DFT results

| formula | case | method | remark | result |
|---|---|---|---|---|
| Ge at the Σ19 symmetric tilt grain boundary of bcc Mo with boundary plane (116) and tilt axis [1-10] | substituting for Mo 0.9 Å from the boundary plane, one solute atom per 0.61 nm² | r2SCAN | this method missed its lab check | segregation energy from a substitutional site in bulk Mo (negative if bound) -1.26 eV |
| Al segregant at the N-terminated Mo(110)/WC-type TaN(0001) coincidence interface | one solute atom per 1.05 nm², matched at 15:14 surface cells, rotated by 0.4°, TaN strained by 1.4% and -0.7% | PBEsol | not checked against measurements; an idealized interface, with no sites tried inside the TaN | segregation energy from a substitutional site in bulk Mo (negative if bound) (most stable site) -0.08 eV |